First-principles data

DFT (r2SCAN) gives the Si_Ga defect (8-fold site) in BaGa3Al4 in P4/mmm, tetragonal (1 in 24) a substitution energy of 0.33 eV.
DFT-PBEsol gives the (110) surface of Ta3Nb4Rh in P4/mmm (4.6 Å film) a computed band gap of 0.00 eV.